Computed values

Q: What does DFT (r2SCAN) give for AgBiF₄(100) in I4₁md (11.5 Å thick layer)?
A: The ionization energy is 5.94 eV.

Q: What does r2SCAN+rVV10 give for Ga at the Se position in Ag₂SeO₃ in P2₁/c (1/8 substitution)?
A: The net spin magnetic moment per cell is 1 Bohr magnetons and the largest atomic spin magnetic moment is 0.325 Bohr magnetons.

Q: What does DFT (PBEsol) give for the neutral N vacancy (site 2 of 4) in Hf₃Zr₂CN₄ in R3m (30-site supercell, all Δμ = 0 relative to the elemental phases)?
A: The E_form is 3.26 eV.

Task: estimate the PET-OMat-S (machine-learned potential) result for NiBi2O6 in P42/mnm (remark: without LO-TO splitting).
Answer: ω_max(Γ) 621 cm⁻¹

Task: estimate the DFT (LDA) result for the neutral C vacancy (site 8 of 9) in Ge₅Si₂C₉ in Pm (32-site supercell, all Δμ = 0 relative to the elemental phases) (remark: doubtful: it includes the strain energy of another functional's geometry).
Answer: E_form 0.12 eV

Q: What does SevenNet-0 (machine-learned potential) give for Ca₆O₅F in C2/m?
A: The shear modulus (VRH average) is 46.23 GPa, the Hill-averaged Young's modulus is 115.4 GPa, the ν_VRH is 0.248, the longitudinal acoustic velocity (polycrystalline average) is 6.507 km/s, the polycrystalline shear wave velocity is 3.765 km/s and the Debye temperature derived from elastic moduli is 511.4 K.

Task: estimate the r2SCAN+D3(BJ)+SOC result for RbSnInCl₆ in P312.
Answer: electron effective mass m* 1.16 m_0

Task: estimate the SevenNet-l3i5 (machine-learned potential) result for AgGaO₂ in I4̄2d.
Answer: shear modulus (VRH average) 12.10 GPa, Hill-averaged Young's modulus 34.95 GPa, elastic modulus C11 127.4 GPa, elastic modulus C12 113.7 GPa, elastic modulus C13 92.35 GPa and elastic modulus C33 105.2 GPa

Task: estimate the HSE06+D3(BJ) result for MoReS₃Se in Cm.
Answer: calculated Eg 0.00 eV

Q: What does PET-OMat-S (machine-learned potential) give for Bi at the Sb position (4-fold site) in ordered SrPd₂P₀.₅Sb₁.₅ in P4̄m2 (1/12 substitution)?
A: The substitution energy E_sub is 0.67 eV.

Q: What does DFT (r2SCAN) give for a (100) surface slab of Au₃CuIn (around 8 Å in thickness, indices relative to the ordered structure's axes, outermost In exchanged for Ag) (remark: doubtful)?
A: The density of electronic states g(E) within roughly 0.2 eV on either side of the Fermi level is 0.309 states/eV per atom.

Task: estimate the DFT (r2SCAN) result for NbPdSi(101̄0) in P6̄2m (14.8 Å thick layer).
Answer: E_surf 2.09 J/m^2

Q: What does vdW-DF2 give for CuAl₂AsSe₂ in I4̄m2?
A: The calculated Eg is 0.76 eV.

Q: What does hybrid DFT (HSE06) give for Na at the Ca position in CaMgAsO₄F in C2/c (1/4 substitution)?
A: The unit cell dimension a is 6.770 Å, the b-axis length is 8.975 Å, the c-axis length is 7.185 Å, the average distance from the impurity site to the 7 nearest atoms is 2.529 Å and the change in average atomic volume is 1.292 %.

Task: estimate the MS2 result for Bi substituting for Sn (site 3 of 7) in Sn7Ge3Si4 in Cm (1 in 21).
Answer: density of electronic states g(E) within roughly 0.4 eV on either side of the Fermi level 0.212 states/eV per atom

Task: estimate the HSE03 result for HfMn₂ in P6₃/mmc.
Answer: density of electronic states g(E) within roughly 0.4 eV on either side of the Fermi level 0.625 states/eV per atom, spin polarisation near the Fermi level -10.43 % and largest atomic spin magnetic moment 2.973 Bohr magnetons

Q: What does hybrid DFT (HSE06) give for neutral antisite Pt on the S sublattice in Cs₂Pt₃S₄ in Fmmm (calculated in a cell of 36 atoms)?
A: The average outward displacement of the defect's nearest neighbors is -0.008 Å and the maximum host-atom displacement is 0.122 Å.

Q: What does PET-OMat-S (machine-learned potential) give for ordered AgZnAl₀.₅Ga₀.₅Te₃ in P1?
A: The V/N is 31.0 Å³/atom.

Task: estimate the DFT (r2SCAN) result for a neutral Hf vacancy (next to 4 C and 2 N) in HfZrCN in P4mm (48-atom cell).
Answer: average outward displacement of the defect's nearest neighbors 0.087 Å and maximum host-atom displacement 0.126 Å

Q: What does DFT (LDA) give for VNi₅In in P4/mmm?
A: The density of electronic states g(E) within roughly 0.4 eV on either side of the Fermi level is 0.743 states/eV per atom.

Task: estimate the PET-MAD-S 1.6 (machine-learned potential) result for Mg₃PdAl in Pmmn.
Answer: ΔHf -0.34 eV per atom

Task: estimate the HISS result for Li₂PbF₆(112̄0) in P3̄1m (5.0 Å thick layer).
Answer: calculated direct band gap 5.681 eV

Q: What does hybrid DFT (HSE06) give for Cl substituting for F in LiWF6 in Fm-3m (1 in 24)?
A: The density of electronic states g(E) within roughly 0.4 eV on either side of the Fermi level is 0.352 states/eV per atom.

Q: What does PET-MAD-S 1.6 (machine-learned potential) give for Sc6Zn5Sn in Cmmm (remark: without LO-TO splitting)?
A: The ω_max(Γ) is 244 cm⁻¹.